Computed values

cubic BAs [F-43m], H on As's site, charge -1, 1 unpaired electron, H relaxed off the site, no free-carrier scattering, 1e20 defects/cm³
functional: HSE06 (partly with r²SCAN force constants) + T-matrix and Boltzmann transport
remark: the same calculation in r2SCAN missed its lab check on dopants that give free carriers; leaves out scattering by the defect's spin or reorientation
average phonon-defect scattering rate at 1.5 THz due to the mass difference only: 0.19 ns⁻¹
average phonon-defect scattering rate at 2 THz due to the mass difference only: 0.57 ns⁻¹
average phonon-defect scattering rate at 3 THz due to the mass difference only: 2.6 ns⁻¹
average phonon-defect scattering rate at 4 THz due to the mass difference only: 7.9 ns⁻¹
average phonon-defect scattering rate at 6 THz due to the mass difference only: 38 ns⁻¹
average phonon-defect scattering rate at 8 THz due to the mass difference only: 69 ns⁻¹

gas-phase dissociative electron attachment e⁻ + n-Si4H10 → SiH3SiHSiH2SiH3 + H⁻, parent molecule: tetrasilane
functional: r²SCAN-D4//ωB97X-D3(BJ)
remark: not checked against measurements
thermochemical threshold at 0 K: 2.77 eV

2H-WSe2, Zn-for-W substitution
functional: DD-RSH-CAM
0–0 transition energy for hole capture starting from charge state -2: 1.12 eV
lattice relaxation energy for hole capture by the -2 charge state: 0.06 eV
photoluminescence peak energy for radiative recombination of a valence-band hole with the defect in charge state -2: 1.06 eV
luminescence band width at room temperature for capture of a hole by the defect with charge -2: 0.13 eV

the aqueous cleavage of the Al-O bond of AlF2(H2O)-OAl(OH)2(H2O) (a cluster model of Al2O3) by HCl, 3 further explicit waters, etchant at 1 mol/L, its parts already together, a path on which the metal first binds the new group
functional: ωB97M-V/C-PCM//B3LYP-D4
remark: this method missed its lab check; the metal has fewer neighbors than in many solids, so may react far more easily than its film; the metal may hold too few waters; ωB97M-V's barriers on metals are below measured ones; forms with a further bridge, which can be much lower, were left out
Gibbs free energy barrier at 25 °C (largest rise from the reactants or any preceding minimum): 42.8 kJ mol⁻¹
log₁₀(k_TST/s⁻¹) per bond (25 °C, [preassociated etchant] = 1 M): 5.3

dissociation of TaNF2* into TaNF* and F* on N-terminated ε-TaN(10-11)
functional: rev-vdW-DF2
remark: this method missed its lab check
forward barrier Ea,fwd, referenced to the adsorbed reactant: 0.72 eV

N in place of one Ni atom 3.3 Å below the Ni/Si-terminated NiSi(010) surface, axes b < a < c, N relaxes off the site
functional: rev-vdW-DF2
height of N relative to the top atomic plane of the clean surface: -3.29 Å
N off-centering distance: 1.07 Å
d_min(N–Si): 1.81 Å
d_min(N–Ni): 1.95 Å
net charge on nitrogen (Bader partitioning): -2.09 e
largest atomic displacement in the host lattice: 0.42 Å

L10 ZnPt [P4/mmm, tetragonal], Fuchs–Sondheimer p = 0, no grain-boundary scattering, averaged over orientations
functional: r²SCAN+SOC + a Boltzmann size-effect model
remark: not checked against measurements; its bulk resistivity comes from a calculation that missed its lab check
295 K resistivity of a square nanowire, 5 nm × 5 nm cross-section: 26.0 μΩ-cm
295 K resistivity of a square nanowire, 10 nm × 10 nm cross-section: 15.0 μΩ-cm
295 K resistivity of a square nanowire, 20 nm × 20 nm cross-section: 9.32 μΩ-cm
295 K resistivity of a square nanowire, 50 nm × 50 nm cross-section: 5.84 μΩ-cm

amorphous In-Ga-Zn oxide (In:Ga:Zn = 4:1:1), In atom (neighbours O at 2.13, 2.13, 2.18, 2.21 and 2.23 Å; H at 1.86 Å; nearest metal Ga at 3.13 Å; 1.86 Å from the defect) at an O vacancy holding one H (charge -1; as H on metal; the missing O was bonded to 3 In and 1 Ga; nearest metals In at 1.6 Å, In at 1.7 Å, In at 2.5 Å, In at 3.3 Å and In at 3.4 Å)
functional: r²SCAN ΔSCF
remark: not checked against measurements; a learned potential made the glass; it may ionize in a larger cell; metals trap two of the electrons, and in HSE06 such forms are almost never as stable as charge +1; without the cell's charged background, about 0.2 eV higher per unit of positive charge
In 3d chemical shift in binding energy, referenced to the average of all In sites in the defect-free film: -0.24 eV

Ag [Fm-3m, cubic], substitutional Se solute on the Ag site at a coherent (111) twin boundary, bulk site taken as the zero of energy
functional: r²SCAN (VASP)
remark: not checked against measurements
E_seg (hexagonal stacking, 0.0 Å from the fault midplane): -0.026 eV
site energy at 2.4 Å from the fault center (cubic stacking): -0.025 eV
site energy at 4.8 Å from the fault center (cubic stacking): -0.001 eV

freestanding ZrO2 membrane with (111) faces and 5 cation layers, derived from the polar oIII polymorph (Pca2_1), polar axis: c, adsorbate: O as peroxide, atoms added per face per cell: 4, cell area: 46 Å²
functional: one-shot HSE06 on r²SCAN+rVV10 orbitals and geometries
remark: this method missed its lab check; the k-mesh can miss a band edge
ionisation potential from the bulk valence band maximum at the positively polarised face: 8.10 eV
ionisation potential from the bulk valence band maximum at the negatively polarised face: 9.32 eV

Au7Rb3 [Cmmm, orthorhombic], DFT-r2SCAN optimised structure, a0 < c0 < b0
functional: DFT-PBEsol
⟨vF⟩: 7.89 ×10⁵ m/s

the gas-phase dissociation RuH(CO) → Ru(CO) + H
functional: PBE0-D3(BJ)//ωB97X-D3(BJ)
remark: not checked against measurements
bond dissociation energy D_0: 2.71 eV

gaseous Mo(O)Et⁺, singlet, rearranged, cation of: ethyloxomolybdenum
functional: ωB97X-D3(BJ)
remark: a ground state's spin is unsure
Mo–O separation: 1.612 Å
Mo-C distance (min.): 2.077 Å

a-HfO2 with a surface OH coverage of 6.7 per nm², HCOOH adsorbed, 1.19 nm² surface unit cell
functional: transition-state theory on r²SCAN+rVV10
remark: not checked against measurements; one patch of a glass that a learned potential made
Arrhenius activation energy of molecular desorption at 250 °C: 1.19 eV
lg(A/s⁻¹) for desorption of the undissociated molecule, T = 250 °C: 17.3
log10 of the rate coefficient for molecular desorption in s⁻¹ at 150 °C: 3.1
log10 of the rate coefficient for molecular desorption in s⁻¹ at 250 °C: 5.8
log10 of the rate coefficient for molecular desorption in s⁻¹ at 350 °C: 7.6
log10 of the rate coefficient for molecular desorption in s⁻¹ at 450 °C: 8.9

the fcc Rh(111) / 6 atomic planes of Ta-terminated anti-CdI2-type Ta2N(0001) / fcc Rh(111) junction, listed from the bottom up, matched at 4:3:4 surface cells, strained by up to 0.6%, each crystal's close-packed rows turned from the last one's by 30° then 30°, the two leads aligned
functional: DFT-PBEsol
remark: the same calculation in r2SCAN missed its lab check; an idealized interface
Wad between the Ta2N and the upper Rh: 5.93 J/m2

Sn on Ta's site in amorphous Ta36Si14N50, mean over sites
functional: PBEsol on r²SCAN geometries
remark: not checked against measurements; a learned potential made the glass; some hops don't start from their lowest state; some hops end in hardly any well; the glass settled further at some sites; only 1 site gave a value; sites were chosen for an easy hop of the host's atom
vacancy exchange barrier with a neighboring Ta vacancy: 0.41 eV
ΔEa vs Ta self-diffusion, vacancy hop (barrier difference − binding): -1.59 eV